Calculated properties

With HSE06, we obtain for a (11-20)-oriented BiCl6CsMn surface (space group P312, no. 149) (d_slab = 13.7 Å) a surface formation energy of 0.1 J/m^2. Calculations on a (10-10)-oriented AuPt surface (space group P63/mmc, no. 194) (d_slab = 9.7 Å) with PET-OMAD-S (machine-learned potential) yield a surface formation energy of 1.2 J/m^2.